Calculated properties

Task: estimate the r2SCANh result for Ca3SnTe4 (space group P4/mmm).
Answer: cell volume per atom 32.6 A^3/atom